DFT results

DFT-r2SCAN predicts that the (011) surface of monoclinic FeNbO4 in P2/c has an E_surf of 1.01 J m-2.
DFT-r2SCAN predicts that the (01-1) facet of Li15CuTa16O48 in P-1 (remark: perhaps lowered by a distortion) has an E_surf of 1.03 J m-2.
DFT-r2SCAN predicts that the (211) facet of CsCl-type IrAl has an E_surf of 2.34 J m-2.
r²SCAN+rVV10 predicts that the (100) facet of MgGa2Te4 in I-4 has an E_surf of 0.54 J m-2.
DFT-r2SCAN gives the (001) facet of Sc4GaS3 in I4/mmm an E_surf of 0.79 J m-2.
DFT-PBEsol predicts that the (101) facet of La4GeSe3 in I4/mmm has an E_surf of 0.88 J m-2.
DFT-r2SCAN gives the (102) facet of La2IrPd3Ge4 in P4mm an E_surf of 1.16 J m-2.
DFT-r2SCAN predicts that the (11-1) facet of Zn2Ni3SnO8 in C2/m has an E_surf of 1.23 J m-2.
DFT-r2SCAN predicts that the (102) facet of chalcopyrite BeGeN2 has an E_surf of 2.44 J m-2.
r²SCAN+rVV10 gives the (010) surface of LiScSiO4 in Pnma (remark: may be polar) an E_surf of 1.72 J m-2.
r²SCAN+U gives the (10-14) facet of rhombohedral LaFeO3 in R-3c an E_surf of 1.14 J m-2.
DFT-r2SCAN predicts that the (20-3) facet of Pb5Bi2S8 in C2/m has an E_surf of 0.34 J m-2.
DFT-r2SCAN predicts that the (100) facet of CsOsO3N in Pnma has an E_surf of 0.16 J m-2.
DFT-r2SCAN gives the (110) facet of Rh2InGa in P4/mmm an E_surf of 1.47 J m-2.
DFT-r2SCAN predicts that the (111) facet of MgHf3N in Pm-3m has an E_surf of 1.83 J m-2.
r²SCAN+rVV10 gives the (10-10) surface of BiTeCl in P63mc an E_surf of 0.48 J m-2.
DFT-r2SCAN gives the (20-21) facet of HfZr in P-6m2 an E_surf of 1.92 J m-2.
DFT-r2SCAN gives the (311) facet of η-carbide-type Zr3Zn3O an E_surf of 1.72 J m-2.
r²SCAN+rVV10 gives the (01-12) facet of CuTaF6 in R-3 an E_surf of 0.24 J m-2.
DFT-r2SCAN predicts that the (111) facet of Rh7Bi4S4 in C2/m (remark: perhaps lowered by a distortion) has an E_surf of 0.66 J m-2.
DFT-r2SCAN gives the (210) facet of MgZn31O16Se16 in C2 an E_surf of 0.56 J m-2.
r²SCAN+rVV10 gives the (111) facet of Ga4SbP3 in Amm2 an E_surf of 0.95 J m-2.
DFT-r2SCAN gives the (010) facet of Zn16TeSe15 in Cm an E_surf of 0.36 J m-2.
DFT-r2SCAN predicts that the (100) facet of Ti5Ge in Cmmm has an E_surf of 1.76 J m-2.